Compound & Space group & Case & Functional & Remark & Result \\
\hline
gas-phase dissociative electron attachment e⁻ + Ca(allyl)2 → Ca(allyl) + allyl⁻ & - & - & B2GP-PLYP-D3(BJ)//ωB97X-D3(BJ) & not checked against measurements & thermodynamic threshold energy at 0 K 2.04 eV \\
titanium on zirconium's site in a stack of monoclinic ZrO$_2$(010) sandwiched between TiN(001) electrodes & - & 2.0 Å from the electrode's outer plane at interface 1, at a site bonded to 1 N + 6 O, 9.2×10¹³ per cm² & DFT-PBEsol & one site in one model & defect-induced gain in Bader electrons of the electrode -0.24; Q$_{Bader}$(Ti) 2.01 e \\
an adlayer of SiCl on Ni/Si-terminated NiSi(010) (axes b < a < c) & - & 1.16 nm² cell & optB88-vdW//rev-vdW-DF2 & not checked against measurements & average formation energy ΔE$_{form}$ per adsorbed species at 0.9 adsorbates/nm², with gaseous SiH$_4$, HCl and H$_2$ as references -1.78 eV; average formation energy ΔE$_{form}$ per adsorbed species at 6.9 adsorbates/nm², with gaseous SiH$_4$, HCl and H$_2$ as references -1.93 eV; average formation energy ΔE$_{form}$ per adsorbed species at 7.8 adsorbates/nm², with gaseous SiH$_4$, HCl and H$_2$ as references -1.72 eV; average formation energy ΔE$_{form}$ per adsorbed species at 8.7 adsorbates/nm², with gaseous SiH$_4$, HCl and H$_2$ as references -1.52 eV \\
gas-phase dissociative ionization e⁻ + SiMeF2 → SiF2⁺ + CH3 + 2 e⁻ & - & - & PBE0-D3(BJ)//ωB97X-D3(BJ) & not checked against measurements & thermodynamic threshold energy at 0 K 12.56 eV \\
conversion of adsorbed CH$_3$CH$_2$OH and adsorbed oxygen into adsorbed CH$_3$CH$_2$O and adsorbed OH on W(110) & - & - & optB88-vdW//rev-vdW-DF2 & the same calculation in rev-vdW-DF2 missed its lab check; a lower minimum lies just before the saddle & transition-state energy relative to the separately adsorbed reactants 0.29 eV \\
3-layer stack of InSe in AbbA BccB AbbA stacking & - & sites lettered from the bottom, anions in capitals & HSE06 on r2SCAN+rVV10 geometries & not checked against measurements & highest valence-band energy minus the top-side vacuum energy, at 0.15 of the way from the Γ point to the K point -6.009 eV; layer 1 contribution to the VBM (layers counted from the bottom) 25 %; layer 2 contribution to the VBM (layers counted from the bottom) 49 %; layer 3 contribution to the VBM (layers counted from the bottom) 25 %; Γ-valley conduction band edge E$_c$ relative to the vacuum level on the upper side -4.379 eV; share of the CBM partial charge density in layer 1 from the bottom 29 % \\
tetragonal P42/nmc Hf$_{0.5}$Zr$_{0.5}$O$_2$ & - & stress-free, one quasi-random Hf16Zr16O64 cell & DFT (LDA) & - & min(a$_{pc}$, b$_{pc}$, c$_{pc}$) 5.017 Å; middle pseudocubic lattice parameter 5.017 Å; maximum pseudocubic lattice parameter 5.107 Å \\
InP & - & phosphorus self-interstitial (P$_{\mathrm{i}}$), in its lowest form at each charge & hybrid DFT (HSE06) & it may have changed its form & change in defect formation energy at +2% biaxial strain in the (001) plane, most favorable orientation, charge state 0 -268 meV \\
Y-doped rocksalt Al$_{0.67}$Sc$_{0.33}$N with 16.7% of the cation sites substituted & - & stress-free, one quasi-random Al24Sc16Y8N48 cell & DFT (LDA) & not checked against measurements & a lattice parameter 4.337 Å \\
a 2-atom Ti cluster on monolayer WS2 & - & lowest form found, unreacted with the surface & rev-vdW-DF2 & the same calculation in r2SCAN+rVV10 missed its lab check; rests on an intact structure that is metastable against reacting with the surface & binding energy per atom relative to isolated adatoms (positive = bound) 0.76 eV; adatom detachment energy (one atom, final state an isolated adatom) 1.53 eV; energy per atom above the bulk-metal reference 2.46 eV; E$_b$/n relative to isolated gas-phase atoms (positive = bound) 2.92 eV \\
H interstitial in amorphous In-Zn-O (In:Zn = 1:2) & - & 156-atom sample no. 7 & HISS + transition-state theory with r2SCAN prefactors & a learned potential made the glass; the activation energy is too high, to judge by measurements; a lower path may be missing & activation energy of the defect diffusion coefficient, charge +1, 100–400 °C 1.35 eV; log10 of the frequency factor D$_0$ for diffusion in cm²/s, charge +1, 100–400 °C -0.5 \\
amorphous WO$_3$ surface bearing 4.1 OH groups per square nanometer, a model of the native oxide on W metal & - & reaction O-H* + Hf(NMe2)4 → O-Hf(NMe2)3* + HNMe2 (Hf(NMe2)4 = tetrakis(dimethylamido)hafnium) at a full inhibitor layer of trimethoxy(propyl)silane (bound by Si(nPr)(OMe)3 + H* → SiC5H13O2* + CH4O; 2.0 per nm²), 1.46 nm² cell, gas at 10 Pa & transition-state theory on rev-vdW-DF2//r2SCAN+rVV10 & not checked against measurements; from a constrained structure, not a true saddle; its electronic state is in doubt; one patch of a glass that a learned potential made; with estimated vibrations & log10 of the net rate per site in s⁻¹ at 150 °C, ignoring competing reactions -16.1; log10 of the net rate per site in s⁻¹ at 250 °C, ignoring competing reactions -14.1; log10 of the net rate per site in s⁻¹ at 350 °C, ignoring competing reactions -12.6 \\
surface reaction Co(CH$_3$C(O)CHC(CH$_2$)O)(ads) → Co(ads) + CH$_3$C(O)CHC(CH$_2$)O(ads) on CoAl(110), Al/Co-terminated & - & - & harmonic transition-state theory on r2SCAN+rVV10//rev-vdW-DF2 & the same calculation in rev-vdW-DF2 missed its lab check on barriers; the energy of spin polarization is rev-vdW-DF2's; the program warned about an electronic state; the saddle has no imaginary mode on a rigid slab; may be too high, as its change with spin is borrowed; the slab's lower magnetic state isn't used & log10 of the reverse reaction rate per site in s⁻¹ at unit coverages and 300 °C 9.4 \\
the gas-phase reaction Hf(NEt2)4 + NH3 → Hf(NH2)(NEt2)3 + HNEt2 & - & - & ωB97M(2)//PBE0-D3(BJ) & not checked against measurements; the barrier from the reactants' complex may be much higher & one-step enthalpic barrier at 298 K, measured from the isolated reactants 17.5 kJ/mol \\
amorphous In-Ga-Zn-O (In:Ga:Zn = 5:1:6) & - & O atom (bonded to 3 In; to 2 In and 1 Zn without the defect; 2.71 Å from the defect) at interstitial H (charge -1; as H on metal; nearest metals Zn at 1.6 Å, In at 2.0 Å, Zn at 3.0 Å, Ga at 3.1 Å and Zn at 3.2 Å) & DFT (r2SCAN) & such values missed their lab check; a learned potential made the glass; usually not the lowest form at this charge & ¹⁷O NMR quadrupolar coupling parameter C_Q 2.83 MHz; quadrupole asymmetry parameter η 0.65 \\
HfO$_2$:(Lu,Ta) in the polar Pca2₁ phase, on 3.12% and 3.12% of cation sites respectively & - & stress-free, one quasi-random Hf30LuTaO64 cell & r2SCAN+rVV10 & - & ⟨ε^S⟩, static relative permittivity 21.2; clamped static relative permittivity along a (long axis) 18.9; static dielectric constant along b at fixed strain 23.1; ε$_{33}$^S (static, polar axis c) 21.5 \\
Mo & Im$\bar{3}$m & Ti_Mo-H_i pair, 108-site supercell, 2.81 Å apart, sharing 2 host neighbours, H beside 4 Mo & RPBE on rescaled r2SCAN geometries & not checked against measurements & binding energy E$_b$ (positive values indicate an attractive interaction) 0.087 eV \\
TlCu4S3 & P4/mmm & r2SCAN structure & DFT-PBEsol & - & ρ₀λ product along a (constant mean free path approximation) 21.3 ×10⁻¹⁶ Ω m²; ρ₀λ product along c (constant mean free path approximation) 70.7 ×10⁻¹⁶ Ω m²; resistivity scaling figure of merit ρλ (constant-λ approximation, from orientation-averaged σ) 27.8 ×10⁻¹⁶ Ω m² \\
H$_2$ on Si-terminated CoSi$_2$(111) & - & - & rev-vdW-DF2 & this method missed its lab check & adsorption energy ΔE$_{ads}$ (exothermic negative) -0.05 eV \\
clean (100)-oriented TiN surface & - & reaction [C2H3O2]* + Ru(EtCp)(dmpd) → dmpd* + [C2H3O2]Ru(EtCp)* (Ru(EtCp)(dmpd) = (2,4-dimethylpentadienyl)(ethylcyclopentadienyl)ruthenium) at a full inhibitor layer of acetic acid (bound by AcOH → C2H3O2* + ½ H2; 5.6 per nm²), 1.78 nm² cell, gas at 10 Pa & transition-state theory on optB88-vdW//r2SCAN+rVV10 & not checked against measurements; from a constrained structure, not a true saddle; its electronic state is in doubt; the final products' energy is unknown; with estimated vibrations & log10 of the net rate per site in s⁻¹ at 150 °C, ignoring competing reactions -60.3; log10 of the net rate per site in s⁻¹ at 250 °C, ignoring competing reactions -49.0; log10 of the net rate per site in s⁻¹ at 350 °C, ignoring competing reactions -41.4 \\
zinc-blende Ge$_{0.5}$Si$_{0.5}$ & - & germanium-site ruthenium (RuGe), ordered model, neutral, 1e20 defects/cm³ & r2SCAN + T-matrix and Boltzmann transport & this method missed its lab check; the real, disordered material conducts heat much less well & mean phonon-defect scattering rate τ⁻¹ at 0.5 THz from the force-constant perturbation V$_K$ alone 0.0047 ns⁻¹; mean phonon-defect scattering rate τ⁻¹ at 1 THz from the force-constant perturbation V$_K$ alone 0.069 ns⁻¹; mean phonon-defect scattering rate τ⁻¹ at 1.5 THz from the force-constant perturbation V$_K$ alone 0.32 ns⁻¹; mean phonon-defect scattering rate τ⁻¹ at 2 THz from the force-constant perturbation V$_K$ alone 1.1 ns⁻¹; mean phonon-defect scattering rate τ⁻¹ at 3 THz from the force-constant perturbation V$_K$ alone 19 ns⁻¹; mean phonon-defect scattering rate τ⁻¹ at 4 THz from the force-constant perturbation V$_K$ alone 29 ns⁻¹ \\
bare Ru(0001) & - & reaction C5H7O2* + H2O → Hacac + OH* at a full inhibitor layer of acetylacetone (enol) (bound by Hacac → C5H7O2* + ½ H2; 2.5 per nm²), 1.57 nm² cell & r2SCAN+rVV10 & - & d$_{TS}$(H–C) of the bond formed in the reaction 1.41 Å; O–H separation at the saddle point for the bond that breaks 1.18 Å; smallest of the 4 scissile carbon–ruthenium bond distances at the transition state 2.11 Å; longest of the 4 scissile C–Ru bond lengths in the TS geometry 3.66 Å; shorter of the two scissile oxygen–ruthenium bond distances at the transition state 2.20 Å; oxygen–ruthenium distance in the transition state for the longer of the two such bonds broken in the reaction 2.24 Å \\
vacuum-separated ZrO$_2$ (111) slab containing 5 cation planes and constructed from the non-centrosymmetric orthorhombic structure (space group Pca2_1) & - & polar axis c, with 1 NH3 taken up on each face per 46 Å² cell & r2SCAN+rVV10 & not checked against measurements & percentage change from bulk in the separation of cation layers 1 and 2 (labelled from the positively polarised face) -1.3 %; percentage change from bulk in the separation of cation layers 2 and 3 (labelled from the positively polarised face) 0.7 %; percentage change from bulk in the separation of cation layers 3 and 4 (labelled from the positively polarised face) 0.7 %; percentage change from bulk in the separation of cation layers 4 and 5 (labelled from the positively polarised face) 0.3 % \\
an O vacancy near the interface of amorphous Al2O3 on amorphous InGaZn4O7 & - & 5.1 Å into the amorphous Al2O3 from interface 2, at a site bonded to 3 Al & hybrid DFT (HSE06) & one site in one model & total spin moment in charge state +2 0.00 μB; d$_{min}$(Al–Al) across the vacancy, q = +2 3.13 Å \\